{"formula": "Ta6Mo", "sg": "C2/m", "case": "(001) surface, 14.5 Å film", "xc": "r2SCAN", "remark": "doubtful: it includes the strain energy of another functional's geometry", "surface energy [J m-2]": 2.98}
{"formula": "Mg2CdZnS4", "sg": "No. 166", "case": "(11-20) face, 9.2 Å film", "xc": "PBEsol", "surface energy [J m-2]": 0.83}
{"formula": "ordered Si1.5Ge0.5C", "sg": "No. 44", "case": "(100) face, 9.7 Å film", "xc": "PBE", "surface energy [J m-2]": 1.27}
{"formula": "ordered Sc0.5In0.5N", "sg": "No. 123", "case": "(110) face, 6.8 Å film", "xc": "PBEsol", "surface energy [J m-2]": 1.06}
{"formula": "TiNi3Al2", "sg": "No. 164", "case": "(11-20) face, 4.1 Å film", "xc": "PBE", "remark": "doubtful: it includes the strain energy of another functional's geometry", "surface energy [J m-2]": 1.87}
{"formula": "BiSb", "sg": "No. 11", "case": "(010) face, 13.4 Å film", "xc": "LAK", "remark": "doubtful: it includes the strain energy of another functional's geometry", "surface energy [J m-2]": 0.32}
{"formula": "ordered Cd0.5Hg0.5Te", "sg": "No. 156", "case": "(11-20) face, 6.8 Å film", "xc": "LDA", "surface energy [J m-2]": 0.28}
{"formula": "chalcopyrite BeSiN2", "case": "(110) face, 8.6 Å film", "xc": "RPBE", "remark": "doubtful: it includes the strain energy of another functional's geometry", "surface energy [J m-2]": 2.21}
{"formula": "HfZr2N3", "sg": "No. 139", "case": "(110) face, 6.9 Å film", "xc": "PET-OMAD-S (machine-learned potential)", "surface energy [J m-2]": 1.42}
{"formula": "ordered In0.5Ga0.5N", "sg": "No. 160", "case": "(11-20) face, 8.5 Å film", "xc": "MACE-MPA-0+D3(BJ) (machine-learned potential)", "surface energy [J m-2]": 1.54}
{"formula": "Ta2NbGe6", "sg": "No. 21", "case": "(001) face, 20.4 Å film", "xc": "PBE", "surface energy [J m-2]": 1.74}
{"formula": "TiPtSiGe", "sg": "Pmn21", "case": "(100) surface, 7.3 Å film", "xc": "r2SCAN", "remark": "doubtful: it includes the strain energy of another functional's geometry", "surface energy [J m-2]": 1.64}
{"formula": "CoAuCuIn", "sg": "No. 216", "case": "(110) face, 4.3 Å film", "xc": "PW91", "remark": "doubtful: it includes the strain energy of another functional's geometry", "surface energy [J m-2]": 0.79}
{"formula": "CdInAlO4", "sg": "No. 160", "case": "(11-20) face, 8.4 Å film", "xc": "PBEsol+D3(BJ)", "remark": "doubtful: it includes the strain energy of another functional's geometry", "surface energy [J m-2]": 1.41}
{"formula": "γ′-TiCo3", "case": "(111) face, 6.1 Å film", "xc": "MEAM (force field)", "surface energy [J m-2]": 2.38}
{"formula": "ordered LiCl0.5Br0.5", "sg": "No. 156", "case": "(11-20) face, 16.0 Å film", "xc": "MS2", "remark": "doubtful: it includes the strain energy of another functional's geometry", "surface energy [J m-2]": 0.20}
{"formula": "InGaNAs", "sg": "P3m1", "case": "(11-20) surface, 7.5 Å film", "xc": "PBE", "remark": "doubtful: it includes the strain energy of another functional's geometry", "surface energy [J m-2]": 0.42}
{"formula": "greenockite (CdS)", "case": "(10-10) face, 3.6 Å film", "xc": "PBE", "surface energy [J m-2]": 0.24}
{"formula": "CdZnSeTe", "sg": "R3m", "case": "(11-20) surface, 8.6 Å film", "xc": "WC", "remark": "doubtful: it includes the strain energy of another functional's geometry", "surface energy [J m-2]": 0.32}
{"formula": "t-Te", "case": "(0001) face, 6.0 Å film", "xc": "CHGNet 0.3.0+D3(BJ) (machine-learned potential)", "surface energy [J m-2]": 0.35}
{"formula": "Al5InN6", "sg": "No. 12", "case": "(010) face, 4.4 Å film", "xc": "PBE", "remark": "doubtful: it includes the strain energy of another functional's geometry", "surface energy [J m-2]": 3.47}
{"formula": "α-WP2", "case": "(100) face, 7.4 Å film", "xc": "PBEsol", "surface energy [J m-2]": 1.82}
{"formula": "CoPdSi2", "sg": "No. 4", "case": "(001) face, 9.3 Å film", "xc": "MACE-MPA-0 (machine-learned potential)", "surface energy [J m-2]": 1.29}
{"formula": "HfNbW2C3", "sg": "R3m", "case": "(11-20) surface, 7.9 Å film", "xc": "PET-OMat-S (machine-learned potential)", "surface energy [J m-2]": 2.71}
{"formula": "NiSi", "sg": "No. 59", "case": "(100) face, 4.4 Å film", "xc": "r²SCAN+rVV10", "surface energy [J m-2]": 1.86}
{"formula": "YSc2In2N5", "sg": "No. 44", "case": "(010) face, 4.6 Å film", "xc": "r2SCAN", "surface energy [J m-2]": 1.03}
{"formula": "GaB2N3", "sg": "No. 44", "case": "(100) face, 5.4 Å film", "xc": "r2SCAN", "surface energy [J m-2]": 1.66}
{"formula": "B2 BeCo", "case": "(110) face, 11.0 Å film", "xc": "MACE-MPA-0 (machine-learned potential)", "surface energy [J m-2]": 2.70}
{"formula": "TiAl", "sg": "No. 187", "case": "(11-20) face, 10.1 Å film", "xc": "PBEsol", "remark": "doubtful: it includes the strain energy of another functional's geometry", "surface energy [J m-2]": 1.74}
{"formula": "InGaAlSb3", "sg": "No. 44", "case": "(100) face, 8.9 Å film", "xc": "PBEsol", "surface energy [J m-2]": 0.53}
{"formula": "TlAlPAs", "sg": "No. 156", "case": "(11-20) face, 6.2 Å film", "xc": "PBEsol", "surface energy [J m-2]": 0.52}
{"formula": "MgCuO3", "sg": "No. 148", "case": "(0001) face, 4.6 Å film", "xc": "r²SCAN+D3(BJ)", "remark": "doubtful: it includes the strain energy of another functional's geometry", "surface energy [J m-2]": 1.37}